unsaturated bond on a Ga atom bonded to three As atoms, close to the interface of HfO₂ on GaAs(110), 1.0 Å into the GaAs from interface 2, the lower (110) face of GaAs against HfO2, total charge 0, reaction: Ga• + H2O → Ga-OH + H by HISS (remark: one path at one site in one model; the dangling bond's spin starts on another atom; the released atom ends up bonded, not free; the reactants have a lower arrangement; not checked against measurements) → EIS relative to neutral DB + H₂O(g) 0.10 eV
C adatom sitting over a second-layer C, with a dangling bond and three Si back-bonds, near the SiO₂ interface on polar 4H-SiC faces, 0.5 Å into the amorphous SiO2 from interface 1, the Si face, (0001), of 4H-SiC against SiO2, total charge 0, reaction: among the atoms of C• + H2O, a step that breaks Si-C and O-H and forms C-H by LC-ωPBE (remark: one path at one site in one model; the start is hardly a minimum; not checked against measurements) → EIS relative to neutral DB + H₂O(g) 0.10 eV